In-site Al with added H close to the a-HfO2/a-In2O3 interface, 3.0 Å into the a-In2O3 from interface 1
functional: TASK
remark: one site in one model; one charge is only metastable; the glass itself may hold the carrier; the same calculation in HSE06 missed its lab check
(+2/+1) charge transition level above the a-In2O3 VBM: -0.06 eV